Calculated properties

Q: What does r²SCAN+rVV10 give for LiAg₄F₅ in I4, No. 79?
A: The net spin moment is 0.0 μB per atom.

Q: What does r²SCAN+U give for Cu₃Mn₃O₈ in P4₃2₁2, No. 96?
A: The net spin moment is 0.6 μB per atom.

Q: What does r²SCAN give for TlCr₃S₅ in C2/m, No. 12 (remark: the magnetic order is undecided)?
A: The net spin moment is 0.0 μB per atom.

Q: What does r²SCAN give for Ba₅V₅O₁₄ in P3̄m1, No. 164?
A: The net spin moment is 0.0 μB per atom.

Task: estimate the r²SCAN result for Tc₂MnSi in Fm3̄m, No. 225.
Answer: net spin moment 0.0 μB per atom

Q: What does r²SCAN give for orthorhombic Sr₂ScGaO₅?
A: The net spin moment is 0.0 μB per atom.

Q: What does HSE give for chalcopyrite NaPN₂ in I4̄2d, No. 122?
A: The net spin moment is 0.0 μB per atom.

Task: estimate the r²SCAN+rVV10 result for Sc₄AsS₃ in I4/mmm, No. 139.
Answer: net spin moment 0.0 μB per atom

Task: estimate the r²SCAN+rVV10 result for Al5As3Se3 in Pmm2.
Answer: net spin moment 0.0 μB per atom

Task: estimate the r²SCAN result for monoclinic LiYO₂ in P2₁/c, No. 14.
Answer: net spin moment 0.0 μB per atom

Task: estimate the r²SCAN result for MgZr₃Fe₈ in R3m, No. 160.
Answer: net spin moment 1.2 μB per atom

Q: What does r²SCAN give for Ti₃Pd₂ in P4/mmm, No. 123 (remark: the magnetic order is undecided)?
A: The net spin moment is 0.1 μB per atom.

Task: estimate the r²SCAN result for Sc2Mn3Ir in C2/m (remark: the magnetic order is undecided).
Answer: net spin moment 0.4 μB per atom

Task: estimate the r²SCAN result for Ti₂TcHg in P4/mmm, No. 123.
Answer: net spin moment 0.0 μB per atom

Q: What does r²SCAN give for SmNbO₄ in C2/c, No. 15 (remark: 4f moments left out)?
A: The net spin moment is 0.0 μB per atom.

Q: What does r²SCAN+U give for LiMnFeO4 in Imma?
A: The net spin moment is 0.3 μB per atom.

Task: estimate the r²SCAN result for Cs₂PdH₆ in Fm3̄m, No. 225.
Answer: net spin moment 0.0 μB per atom

Task: estimate the r²SCAN+U result for Na4Ni5O10 in P-1 (remark: the magnetic order is undecided).
Answer: net spin moment 0.0 μB per atom

Q: What does r²SCAN give for Cu₂AlS₃ in Cc, No. 9?
A: The net spin moment is 0.0 μB per atom.

Task: estimate the r²SCAN result for V₅Cr₄Ru in P4/mmm, No. 123 (remark: the magnetic order is undecided).
Answer: net spin moment 0.2 μB per atom

Q: What does r²SCAN give for Fe5Co3 in Im-3m?
A: The net spin moment is 2.4 μB per atom.

Task: estimate the r²SCAN result for KBBr₃ in P2₁/c, No. 14.
Answer: net spin moment 0.0 μB per atom

Task: estimate the r²SCAN result for SrCu₂Ga in R3̄m, No. 166.
Answer: net spin moment 0.0 μB per atom

Q: What does r²SCAN give for V₈Cr in I4/mmm, No. 139?
A: The net spin moment is 0.0 μB per atom.

Q: What does r²SCAN+U give for MgMnF₅ in P1̄, No. 2?
A: The net spin moment is 0.0 μB per atom.

Task: estimate the r²SCAN result for ZrVMo in Imma, No. 74.
Answer: net spin moment 0.0 μB per atom

Task: estimate the HSE result for Mn₂Ti₃O₈ in Pmna, No. 53.
Answer: net spin moment 0.0 μB per atom

Q: What does r²SCAN+U give for Mn(SeO₃)₂ in P2₁/c, No. 14?
A: The net spin moment is 0.3 μB per atom.

Q: What does r²SCAN give for TiAlSi in Cmcm, No. 63?
A: The net spin moment is 0.0 μB per atom.

Task: estimate the r²SCAN result for ScNi4Ag in F-43m.
Answer: net spin moment 0.2 μB per atom

Task: estimate the r²SCAN+U+rVV10 result for Ra₂Cu₂O₅ in Pna2₁, No. 33.
Answer: net spin moment 0.0 μB per atom

Task: estimate the r²SCAN+U result for BaMoF₇ in P2₁/c, No. 14 (remark: the magnetic order is undecided).
Answer: net spin moment 0.1 μB per atom